Compound & Space group & observed & Functional & Remark & Result \\
\hline
Ag2Co2AlGaO6 & Pmm2 & - & CHGNet 0.3.0 (machine-learned potential) & not the ground state; doubtful: it relaxed to a cell whose proportions differ from the given one's by over 8% & modulus of rigidity (Hill average) 13.65 GPa; Young's modulus E in the Hill approximation 38.39 GPa; frequency of the highest optical mode at Γ in the computed cell 653.8 cm⁻¹; Poisson's ratio (Voigt–Reuss–Hill average) 0.407; longitudinal wave velocity of the polycrystalline aggregate 3.795 km s⁻¹; polycrystalline shear wave velocity 1.505 km s⁻¹ \\
CoAgCu2 & P4/mmm & - & EAM (force field) & - & modulus of rigidity (Hill average) 38.07 GPa; Young's modulus E in the Hill approximation 103.1 GPa; C11 172.4 GPa; C12 64.98 GPa; C13 107.8 GPa; C33 160.1 GPa \\
Ge3Sn2SiN8 & Pm & - & MACE-MPA-0 (machine-learned potential) & - & modulus of rigidity (Hill average) 54.92 GPa; Young's modulus E in the Hill approximation 147.9 GPa; frequency of the highest optical mode at Γ in the computed cell 804.8 cm⁻¹; mixing energy relative to Ge3Si3N8 and Ge3Sn3N8 in the Pm structure 2.339 meV/atom; Poisson's ratio (Voigt–Reuss–Hill average) 0.346; estimated Vickers hardness (empirical correlation) 8.293 GPa \\
Ga4Al3N4P3 & Cm & - & PET-MAD-S 1.6+D3(BJ) (machine-learned potential) & - & modulus of rigidity (Hill average) 78.33 GPa; Young's modulus E in the Hill approximation 197.3 GPa; Poisson's ratio (Voigt–Reuss–Hill average) 0.259; estimated Vickers hardness (empirical correlation) 11.83 GPa \\
zincblende SnSi & - & - & GFN1-xTB (tight binding) & - & modulus of rigidity (Hill average) 23.98 GPa; Young's modulus E in the Hill approximation 63.93 GPa; ΔH_mix from the Fd-3m end members Si and Sn 230.1 meV/atom; Poisson's ratio (Voigt–Reuss–Hill average) 0.333; longitudinal wave velocity of the polycrystalline aggregate 4.644 km s⁻¹; polycrystalline shear wave velocity 2.323 km s⁻¹ \\
WMoGe2Si2 & C2/m & - & PET-MAD-S 1.6 (machine-learned potential) & - & modulus of rigidity (Hill average) 157.2 GPa; Young's modulus E in the Hill approximation 367.3 GPa \\
Sr6SnPbO2 & Fm-3m & - & PBE & doubtful & modulus of rigidity (Hill average) 33.96 GPa; Young's modulus E in the Hill approximation 80.61 GPa; Poisson's ratio (Voigt–Reuss–Hill average) 0.187; longitudinal wave velocity of the polycrystalline aggregate 4.105 km s⁻¹; polycrystalline shear wave velocity 2.548 km s⁻¹; Debye characteristic temperature from elastic data 275.2 K \\
LiNbO3-type magnesium metasilicate & - & MgSiO3 (perovskite, Pnma): shear modulus 184.2 GPa (298 K, Voigt-Reuss-Hill average); MgSiO3 (phase not stated): Young's modulus 90 GPa (ceramic) & rigid-ion Morse (force field) & - & modulus of rigidity (Hill average) 93.32 GPa; Young's modulus E in the Hill approximation 243.6 GPa; C11 423.4 GPa; C12 175.0 GPa; C13 97.79 GPa; C33 323.8 GPa \\
Cu2PdSn & P2_1/m & - & MACE-MPA-0 (machine-learned potential) & - & modulus of rigidity (Hill average) 30.59 GPa; Young's modulus E in the Hill approximation 84.25 GPa; Poisson's ratio (Voigt–Reuss–Hill average) 0.377; longitudinal wave velocity of the polycrystalline aggregate 4.007 km s⁻¹; polycrystalline shear wave velocity 1.780 km s⁻¹; Debye characteristic temperature from elastic data 241.7 K \\
HfNbN2 & P-3m1 & - & PET-OMat-S (machine-learned potential) & - & modulus of rigidity (Hill average) 152.4 GPa; Young's modulus E in the Hill approximation 388.4 GPa; C11 510.8 GPa; C12 183.5 GPa; C13 167.5 GPa; C33 525.0 GPa \\
Ga5As4Sb & Imm2 & - & PET-OMat-S (machine-learned potential) & - & modulus of rigidity (Hill average) 36.12 GPa; Young's modulus E in the Hill approximation 88.90 GPa \\